Simulation summary

PtPd2Ge4 (space group R-3m) was studied in DFT-PBEsol, where its near-Fermi-level density of states (DOS, window half-width ≈ 0.4 eV) equals 0.345 states/eV per atom.
Rh substituting for Ir in D019 WIr3 (space group P63/mmc) (1 in 18) was studied in r2SCAN+SOC, where its near-Fermi-level density of states (DOS, window half-width ≈ 0.4 eV) equals 0.559 states/eV per atom.
The neutral Ag vacancy (site 5 of 5) in Ag7Te3Se (space group Cm) (33 atoms/cell) was studied in DFT (LDA), where its near-Fermi-level density of states (DOS, window half-width ≈ 0.4 eV) equals 0.402 states/eV per atom.
An Au substitutional on Zn (14-fold site) in PdNiZn5 (space group P4/mmm) (1 out of 20) was studied in DFT (LDA), where its near-Fermi-level density of states (DOS, window half-width ≈ 0.4 eV) equals 0.356 states/eV per atom.
Within DFT-r2SCAN, ordered Sc1.5In0.5N (space group P6_3/mmc) (remark: doubtful) is found to have a near-Fermi-level density of states (DOS, window half-width ≈ 0.4 eV) of 0.332 states/eV per atom.
Within DFT-PBEsol, Zr2RuSi2 (space group Immm) is found to have a near-Fermi-level density of states (DOS, window half-width ≈ 0.4 eV) of 0.594 states/eV per atom.
A Zr substitutional on Hf in HfMoN (space group P4/nmm) (12.5% Zr-doped) was studied in DFT-HSE06, where its near-Fermi-level density of states (DOS, window half-width ≈ 0.4 eV) equals 0.297 states/eV per atom.
Within DFT-HSE06, ScHfRuIr (space group Imm2) is found to have a near-Fermi-level density of states (DOS, window half-width ≈ 0.4 eV) of 0.164 states/eV per atom.
Within r2SCAN+rVV10, Na substituting for Ca (8-fold site) in Ca3Ir2Si4 (space group C2/m) (1 in 9) is found to have a near-Fermi-level density of states (DOS, window half-width ≈ 0.4 eV) of 0.372 states/eV per atom.
Within DFT-PBEsol, a Zn substitutional on Pt (site 1 of 3) in La2Pt4CuSi3 (space group C222) (1 out of 12) is found to have a near-Fermi-level density of states (DOS, window half-width ≈ 0.4 eV) of 0.482 states/eV per atom.
Within DFT (LDA), CaCo2SiGe (space group I4mm) is found to have a near-Fermi-level density of states (DOS, window half-width ≈ 0.4 eV) of 0.548 states/eV per atom.
A P substitutional on Se (site 6 of 6) in TaW3Se6Te2 (space group P3m1) (1 out of 18) was studied in rVV10, where its near-Fermi-level density of states (DOS, window half-width ≈ 0.4 eV) equals 0.357 states/eV per atom.
Pd3Bi2S2 (space group I2_13) was studied in vdW-DF2, where its near-Fermi-level density of states (DOS, window half-width ≈ 0.4 eV) equals 0.283 states/eV per atom.
Within WC, a Bi substitutional on Si in FeSi (space group Pm-3m) (1 out of 16) (remark: doubtful: the average over energy may be far from the value at the Fermi level itself, and can even change the other way) is found to have a near-Fermi-level density of states (DOS, window half-width ≈ 0.4 eV) of 0.651 states/eV per atom.
Within DFT-HSE06, ordered La7In0.5Al0.5 (space group P4/mmm) is found to have a near-Fermi-level density of states (DOS, window half-width ≈ 0.4 eV) of 1.069 states/eV per atom.
AlB2NSb2 (space group Cm) was studied in TPSS (remark: doubtful: the average over energy may be far from the value at the Fermi level itself, and can even change the other way), where its near-Fermi-level density of states (DOS, window half-width ≈ 0.4 eV) equals 0.105 states/eV per atom.
Within DFT-r2SCAN, the neutral In vacancy (next to 1 Hf, 4 In and 7 Ti) in HfTi5In6 (space group Immm) (36 atoms/cell) is found to have a near-Fermi-level density of states (DOS, window half-width ≈ 0.4 eV) of 0.802 states/eV per atom.
Within r2SCAN-L, a Ni substitutional on Ga in L21 Co2MnGa (25% Ni-doped) is found to have a near-Fermi-level density of states (DOS, window half-width ≈ 0.4 eV) of 0.827 states/eV per atom, a spin polarization near the Fermi level of 14.80 %, a total magnetization of the cell of 19.21 Bohr magnetons and a largest local spin magnetic moment μ_spin of 2.829 Bohr magnetons.
Within HISS, neutral O in an interstitial position in Y6PtIn2 (space group P-62m) (27 atoms/cell) is found to have a near-Fermi-level density of states (DOS, window half-width ≈ 0.4 eV) of 0.776 states/eV per atom.
La3Sn4Bi (space group I4/mcm) was studied in DFT (LDA), where its near-Fermi-level density of states (DOS, window half-width ≈ 0.4 eV) equals 0.545 states/eV per atom.
Within DFT-PBEsol, a Nb substitutional on Ti in TiCo2Al2 (space group I4/mmm) (1 out of 5) (remark: doubtful: the average over energy may be far from the value at the Fermi level itself, and can even change the other way) is found to have a near-Fermi-level density of states (DOS, window half-width ≈ 0.4 eV) of 0.905 states/eV per atom and a spin polarization near the Fermi level of -30.85 %.
Within DFT-r2SCAN, a Sn substitutional on Ga in Rh7Ga (space group Fm-3m) (1 out of 4) is found to have a near-Fermi-level density of states (DOS, window half-width ≈ 0.4 eV) of 0.998 states/eV per atom.
A substitutional Fe dopant in alpha-Sn (space group Fd-3m) (6.25% Fe-doped) was studied in DFT-HSE06, where its near-Fermi-level density of states (DOS, window half-width ≈ 0.4 eV) equals 0.192 states/eV per atom, its total magnetization of the cell equals 3.992 Bohr magnetons and its largest local spin magnetic moment μ_spin equals 3.675 Bohr magnetons.
Within HISS, Sr3Sn4Sb (space group I4/mcm) is found to have a near-Fermi-level density of states (DOS, window half-width ≈ 0.4 eV) of 0.408 states/eV per atom.
Within HISS, a Br substitutional on C in MAX-phase V2GaC (1 out of 8) is found to have a near-Fermi-level density of states (DOS, window half-width ≈ 0.4 eV) of 0.395 states/eV per atom.
A neutral Sr vacancy in SrAlSi2 (space group P-3m1) (32-atom cell) was studied in DFT-r2SCAN, where its near-Fermi-level density of states (DOS, window half-width ≈ 0.4 eV) equals 0.221 states/eV per atom.
Within HSE12s, La substituting for Sr in SrHgPb (space group Cmc21) (1 in 8) is found to have a near-Fermi-level density of states (DOS, window half-width ≈ 0.4 eV) of 0.293 states/eV per atom.
Within HSEsol, a Nb substitutional on Ta in Ta2IrGa3 (space group P6_3/mmc) (1 out of 12) is found to have a near-Fermi-level density of states (DOS, window half-width ≈ 0.4 eV) of 0.389 states/eV per atom.
Within DFT-PBEsol, Cu substituting for Ir in IrSb (space group P63/mmc) (1 in 24) is found to have a near-Fermi-level density of states (DOS, window half-width ≈ 0.4 eV) of 0.477 states/eV per atom.
Within OFR2, Y3Zn2Ga (space group P4/mmm) is found to have a near-Fermi-level density of states (DOS, window half-width ≈ 0.4 eV) of 0.737 states/eV per atom.
A Cu substitutional on Ni in γ′-Ni3Al (space group Pm-3m) (1 out of 24) was studied in DFT-HSE06, where its near-Fermi-level density of states (DOS, window half-width ≈ 0.4 eV) equals 0.258 states/eV per atom, its spin polarization near the Fermi level equals 1.00 %, its total magnetization of the cell equals 9.898 Bohr magnetons and its largest local spin magnetic moment μ_spin equals 0.618 Bohr magnetons.
TaWS4 (space group Pmmn) was studied in DFT (LDA), where its near-Fermi-level density of states (DOS, window half-width ≈ 0.4 eV) equals 0.458 states/eV per atom.